DFT results

[detailed balance with unit sticking on RPBE//rev-vdW-DF2] Al(N(CH3)2)Cl2 adsorbed on Al-terminated Al3Ta(110) (remark: the same calculation in rev-vdW-DF2 missed its lab check on binding energies): desorption rate constant at 200 °C, log10(k/s⁻¹) = 2.9, desorption rate constant at 300 °C, log10(k/s⁻¹) = 5.6, desorption rate constant at 400 °C, log10(k/s⁻¹) = 7.4
[detailed balance with unit sticking on rev-vdW-DF2] CH3I on Ni-terminated δ-Ni2Si(100), indexed with b < a < c (remark: this method missed its lab check on binding energies): desorption rate constant at 200 °C, log10(k/s⁻¹) = 4.0, desorption rate constant at 300 °C, log10(k/s⁻¹) = 5.9, desorption rate constant at 400 °C, log10(k/s⁻¹) = 7.3